Simulation summary

Task: estimate the SevenNet-0 (machine-learned potential) result for MgZnPb$_2$P$_4$O$_{16}$ [C2/m].
Answer: min. optical phonon freq. at Γ (imag. as negative) 34.27 cm-1